{"formula": "oxalic-acid wet-etch step cleaving the Ga-N bond of Ga(OH)2(H2O)-NHGa(OH)2(H2O), a cluster representing GaN, in water", "case": "3 added explicit waters, c(etchant) = 1 mol/L, via initial addition of the new group to the metal", "xc": "LC-ωPBE-D3(BJ)/SMD//B3LYP-D4", "remark": "this method missed its lab check; the change with temperature is unreliable; rough, as its top isn't a saddle; the metal has fewer neighbors than in many solids, so may react far more easily than its film; the metal may hold too few waters; ωB97M-V's barriers on metals are below measured ones; forms with a further bridge, which can be much lower, were left out", "log10 of the Eyring rate per bond in s⁻¹ (80 °C, 1 mol/L of etchant)": 1.1}
{"formula": "zinc-blende InP", "sg": "F-43m", "case": "Na on In's site, charge -1, spin 1/2, about C3v symmetry, nucleus: P with 4 In at 2.56 Å, 3.86 Å from the atom with the most spin, mean of 3 alike", "xc": "DD-PBE0 on HSE06 geometries", "net spin on the atom (in its Voronoi cell) [electrons]": 0.052}